Simulation summary

formula  space group  system  method  remark  defect formation energy [eV]
ordered Sn₀.₂Ge₀.₂Si₀.₆  C2/m, #12  neutral Sn monovacancy, 30-site supercell, all Δμ = 0 relative to the elemental phases  LDA  -  1.73
ZrTa2N4  Cmcm  neutral Ta-on-Zr antisite, 42-atom cell, from the pure elements  HSE06  doubtful: it includes the strain energy of another functional's geometry  1.67